Calculated properties

H in place of N at the 180° domain wall on (10-10) in wurtzite AlN, the zigzag inversion boundary IDB*, charge +2, one defect per 93 Å² of wall, wall moving held flat
functional: PBEsol on r²SCAN+rVV10 geometries
remark: not checked against measurements; uncorrected for its images' field, which can attract the wall
activation energy for the domain wall to step through the defect (easier direction): 2.277 eV
barrier to the wall stepping through the defect in the less favourable direction: 2.993 eV
overall energy barrier for the domain wall to pass the defect, easier direction: 3.408 eV
overall DW propagation barrier across the defect site (harder direction): 3.471 eV

Y substituting for Hf paired with an O vacancy at the 180° domain wall on (010) in polar orthorhombic (Pca2₁) HfO2, X_2^- mode changes sign across the DW, polar layers unshifted (locally Pbca), q = +1, pair at (0, 0, 0) and (0.25, -0.25, 0.25) in the nonpolar reference cell, O_3c site, 1 pair/53 Å² of DW, DW motion by O shifts across the cation plane
functional: PBEsol on r²SCAN+rVV10 geometries
remark: not checked against measurements; uncorrected for its images' field, which can attract the wall
activation energy for the domain wall to step through the defect (easier direction): 0.893 eV
barrier to the wall stepping through the defect in the less favourable direction: 0.988 eV
overall energy barrier for the domain wall to pass the defect, easier direction: 0.959 eV
overall DW propagation barrier across the defect site (harder direction): 0.988 eV

O vacancy at the 180° domain boundary on the (010) plane in polar Pca2₁ HfO2, with the tetragonal pattern reversed and the polar layers in register, which is locally Pbca, at +1% biaxial strain across the polar axis, charge 0, defect at (0.25, 0.25, 0.25) of the non-polar parent's cell, 4-fold O site, one defect per 53 Å² of wall, wall moving with oxygen crossing the cation plane
functional: LDA on r²SCAN+rVV10 geometries
remark: not checked against measurements
activation energy for the domain wall to step through the defect (easier direction): 0.877 eV
barrier to the wall stepping through the defect in the less favourable direction: 0.888 eV
overall energy barrier for the domain wall to pass the defect, easier direction: 0.877 eV
overall DW propagation barrier across the defect site (harder direction): 0.888 eV
activation energy for motion of an equal area of pristine domain wall: 0.855 eV

Mg in place of Al at the 180° domain wall on (10-10) in wurtzite AlN, the zigzag inversion boundary IDB*, at +4% biaxial strain across the polar axis, charge -1, one defect per 94 Å² of wall, wall moving held flat
functional: LDA on r²SCAN+rVV10 geometries
remark: not checked against measurements; uncorrected for its images' field, which can attract the wall
activation energy for the domain wall to step through the defect (easier direction): 1.664 eV
barrier to the wall stepping through the defect in the less favourable direction: 1.871 eV
overall energy barrier for the domain wall to pass the defect, easier direction: 1.969 eV
overall DW propagation barrier across the defect site (harder direction): 1.982 eV

Hf_Al at the 180° domain wall parallel to (21-30) in hexagonal wurtzite AlN, IDB* structure, kink-kink separation 2.5 cells, kink-mediated wall motion using the existing kinks, defect charge state q = +1, areal density 1/(123 Å²) on the wall
functional: HSE06 on r²SCAN+rVV10 geometries
remark: not checked against measurements; uncorrected for its images' field, which can attract the wall
activation energy for the domain wall to step through the defect (easier direction): 1.030 eV
barrier to the wall stepping through the defect in the less favourable direction: 1.038 eV
overall energy barrier for the domain wall to pass the defect, easier direction: 1.552 eV
overall DW propagation barrier across the defect site (harder direction): 1.552 eV

Sr substituting for Hf at the 180° domain wall on (100) in ferroelectric orthorhombic (Pca2_1) Hf0.5Zr0.5O2, with the tetragonal pattern reversed and the polar layers in register, cations ordered in planes that alternate along c, charge -2, defect at (0, 0, 0) of the non-polar parent's cell, one defect per 51 Å² of wall, wall moving with oxygen crossing the cation plane
functional: LDA on r²SCAN+rVV10 geometries
remark: not checked against measurements; uncorrected for its images' field, which can attract the wall
activation energy for the domain wall to step through the defect (easier direction): 0.060 eV
barrier to the wall stepping through the defect in the less favourable direction: 0.279 eV
overall energy barrier for the domain wall to pass the defect, easier direction: 0.463 eV
overall DW propagation barrier across the defect site (harder direction): 0.510 eV

Bi in place of Ba at the 180° domain wall on (100) in tetragonal BaTiO3, with a and b clamped to SrTiO3, charge +1, defect at (0, 0, 0) of the non-polar parent's cell, one defect per 65 Å² of wall, wall moving held flat
functional: LDA on r²SCAN+rVV10 geometries
remark: not checked against measurements; the defect partly reverses its neighbours; uncorrected for its images' field, which can attract the wall; may not be converged with the cell's length
activation energy for the domain wall to step through the defect (easier direction): 0.180 eV
barrier to the wall stepping through the defect in the less favourable direction: 0.547 eV
overall energy barrier for the domain wall to pass the defect, easier direction: 0.563 eV
overall DW propagation barrier across the defect site (harder direction): 0.564 eV

N in place of O at the 180° domain wall on (100) in polar orthorhombic (Pca21) Hf0.5Zr0.5O2, with the tetragonal pattern reversed and the polar layers in register, cations ordered in planes that alternate along c, charge -1, defect at (0.25, 0.25, 0.25) of the non-polar parent's cell, 4-fold O site, one defect per 51 Å² of wall, wall moving with oxygen crossing the cation plane
functional: LDA on r²SCAN+rVV10 geometries
remark: not checked against measurements; a lower state, in which the wall leaves or distant rows reverse, isn't counted; uncorrected for its images' field, which can attract the wall
activation energy for the domain wall to step through the defect (easier direction): 0.048 eV
barrier to the wall stepping through the defect in the less favourable direction: 0.194 eV

C_N at the 180° domain wall parallel to (10-10) in hexagonal wurtzite AlN, zigzag inversion domain boundary IDB*, +2% biaxial strain in the basal plane, charge state -1, one defect per 93 Å² of wall area, wall kept planar as it moves
functional: r²SCAN on r²SCAN+rVV10 geometries
remark: not checked against measurements; uncorrected for its images' field, which can attract the wall
activation energy for the domain wall to step through the defect (easier direction): 2.399 eV
barrier to the wall stepping through the defect in the less favourable direction: 2.444 eV
overall energy barrier for the domain wall to pass the defect, easier direction: 2.593 eV
overall DW propagation barrier across the defect site (harder direction): 2.616 eV

O vacancy at the 180° domain boundary on the (010) plane in polar Pca2₁ ZrO2, tetragonal mode in phase across the wall, in-register polar layers, 0 charge state, defect position (0.25, 0.75, 0.25) in nonpolar parent cell units, O site of coordination number 3, one defect every 54 Å² of wall, non-crossing wall motion (O within its cation tetrahedron)
functional: LDA on r²SCAN+rVV10 geometries
remark: not checked against measurements
activation energy for the domain wall to step through the defect (easier direction): 0.031 eV
barrier to the wall stepping through the defect in the less favourable direction: 0.084 eV
overall energy barrier for the domain wall to pass the defect, easier direction: 0.259 eV
overall DW propagation barrier across the defect site (harder direction): 0.262 eV
activation energy for motion of an equal area of pristine domain wall: 0.174 eV

B_Al at the 180° domain wall parallel to (21-30) in hexagonal wurtzite AlN, IDB* structure, kink-kink separation 2.5 cells, kink-mediated wall motion using the existing kinks, defect charge state q = 0, areal density 1/(82 Å²) on the wall
functional: HSE06 on r²SCAN+rVV10 geometries
remark: not checked against measurements
activation energy for the domain wall to step through the defect (easier direction): 0.742 eV
barrier to the wall stepping through the defect in the less favourable direction: 0.746 eV
overall energy barrier for the domain wall to pass the defect, easier direction: 1.234 eV
overall DW propagation barrier across the defect site (harder direction): 1.235 eV
activation energy for motion of an equal area of pristine domain wall: 1.011 eV

F substituting for O at the 180° domain wall on (010) in ferroelectric orthorhombic (Pca2_1) Hf0.5Zr0.5O2, cations ordered in alternating (001) layers, Pbca-type wall reversing the tetragonal pattern but keeping polar-layer registry, q = +1 defect on a 3-coordinate O site, (0.25, 0.75, 0.25) in the paraelectric parent cell, one per 53 Å² of wall, switching path with O going through the cation plane
functional: r²SCAN on r²SCAN+rVV10 geometries
remark: not checked against measurements; uncorrected for its images' field, which can attract the wall
activation energy for the domain wall to step through the defect (easier direction): 0.800 eV
barrier to the wall stepping through the defect in the less favourable direction: 0.877 eV
overall energy barrier for the domain wall to pass the defect, easier direction: 0.888 eV
overall DW propagation barrier across the defect site (harder direction): 0.892 eV